LuNiAl2 (Cmcm), on the lattice of LuNiIn2 / PBEsol (remark: doubtful: the average over energy may be far from the value at the Fermi level itself, and can even change the other way) / average DOS within approximately ±0.2 eV of the Fermi level 0.480 states/eV per atom
tetragonal Ni₄BGe (P4/mmm), same cell size and shape as Ni₄BSi / LDA / average DOS within approximately ±0.2 eV of the Fermi level 0.315 states/eV per atom
triclinic C₁₆H₄Cl₄N₄ (P1̄), P = 6 GPa / HSE06+D3 / maximum distance from H to its first-shell neighbors 1.077 Å / volume strain ε_V -22.09 %
tetragonal Sc₃TiPd₄ (I4/mmm) / r²SCAN / average DOS within approximately ±0.2 eV of the Fermi level 0.844 states/eV per atom
RuCoCu2Al6 (P3m1) / PBEsol / V/N 14.4 A^3/atom
M-type lutetium tantalate / WC / calculated energy band gap 3.96 eV
alpha-titanium (P6₃/mmc) / HSE06 / average DOS within approximately ±0.2 eV of the Fermi level 0.519 states/eV per atom / average electron speed at the Fermi level 4.775 10⁵ m/s
Sr5Co2TaO10 (P1) / r²SCAN / net magnetic moment μ 0.28 μ_B/atom
trigonal Rb₂CuNiCl₆ (P3̄m1), under biaxial strain of -1% in the (0001) plane / r²SCAN / V/N 24.3 A^3/atom
W3Mo2 (Fmmm), +1.5% uniaxial strain along [001], other dimensions held / PBEsol / average DOS within approximately ±0.2 eV of the Fermi level 0.544 states/eV per atom / tension-positive uniaxial stress 7.082 GPa
rhombohedral Sn₅STe₄ (R3̄m), P = 4 GPa / r²SCAN / cell length a 4.328 Å / c 52.55 Å / crystal density 6.638 g/cm3 / average nearest-neighbor distance 3.033 Å / shortest bond length from S to its first coordination sphere 2.884 Å / maximum distance from S to its first-shell neighbors 2.884 Å
Y2FeC (Immm), spins alternating (001) planes / r²SCAN / net magnetic moment μ 0.00 μ_B/atom
NbSe2 (P63/mmc), -3% biaxial strain in the (0001) plane / r2SCAN+D3(BJ) / perpendicular strain ε_⊥ along the (0001) normal 1.439 %
trigonal Mg₃Cd₂HgSe₆ (P3m1) / PET-OMat-S (machine-learned potential) / lowest ω_opt(Γ) (< 0 if imaginary) 20.16 1/cm
RuPdSi4 (R-3m) / r²SCAN / average DOS within approximately ±0.2 eV of the Fermi level 0.343 states/eV per atom
trigonal WMo₂Se₂Te₄ (P3m1) / rev-vdW-DF2 / calculated direct band gap 0.637 eV
cubic Fe₂MnPd (Fm3̄m), P = 10 GPa / MS-PBEl (remark: doubtful: the cell isn't fully relaxed) / V/N 12.1 A^3/atom
orthorhombic dinickel silicide, ε = +2% along [010], all other strain components zero / PET-OMat-S (machine-learned potential) / E_strained − E_unstrained 4.423 meV atom⁻¹ / tension-positive uniaxial stress 6.281 GPa
rhombohedral Sc₂InGaO₆ (R3) / r²SCAN / electron effective mass m* 0.43 m_e
AlIn2GaP3Sb (Pm), +1.6% biaxial strain in the (001) plane / HSE06 / cell length a 7.273 Å / unit cell dimension b 4.205 Å / c 7.138 Å / crystal density 4.378 g/cm3 / average nearest-neighbor distance 2.462 Å / shortest bond length from P to its first coordination sphere 2.379 Å
HfTaSe4 (C2/m) / MS-PBEl (remark: doubtful: it includes the strain energy of another functional's geometry) / formation enthalpy -0.98 eV/atom
Mg2Hg2ZnTe5 (I-4m2), -1% biaxial strain in the (001) plane / r²SCAN / calculated energy band gap 0.89 eV
tetragonal Ti₈Ir (I4/mmm) / PET-OMat-S (machine-learned potential) (remark: without LO-TO splitting) / maximum zone-center phonon frequency (no LO-TO splitting) 242 1/cm
La6InGe2 (P-62m) / LDA / average DOS within approximately ±0.2 eV of the Fermi level 1.155 states/eV per atom
Ba2In2O5 (Ima2), -0.5% biaxial strain in the (001) plane / PET-OMat-S (machine-learned potential) / E_strained − E_unstrained 0.512 meV atom⁻¹ / mean in-plane stress σ_∥ (positive = tensile) -0.908 GPa
orthorhombic nitrogen (Immm), P = 3 GPa / HSE06+D3 (remark: doubtful: two programs disagree under rev-vdW-DF2) / electron effective mass m* 1.46 m_e
hexagonal CrPdP (P6̄2m), parallel spins / LDA / V/N 13.2 A^3/atom
hexagonal Mg₂ZnBN₃ (P6₃/mmc), under biaxial strain of -1.5% in the (0001) plane / HSE06 / perpendicular strain ε_⊥ along the (0001) normal 0.648 %
Sn8GePb7 (P-4), at 1 GPa / r²SCAN / calculated energy band gap 0.00 eV
chromium(III) oxychloride, two-dimensional crystal, uniaxial ΔL/L_0 = +0.5% along the in-plane direction orthogonal to a shortest lattice vector / HSE06 / IP 7.70 eV
Cd3Sn3Se5Te (C2/m), on the lattice of Pb3Sn3Se5Te / PBEsol (remark: doubtful: this method may have relaxed the cell to another structure than the given one) / average DOS within approximately ±0.4 eV of the Fermi level 0.218 states/eV per atom
orthorhombic Sr₂Co₂CuO₅ (Amm2) / r²SCAN / calculated energy band gap 0.00 eV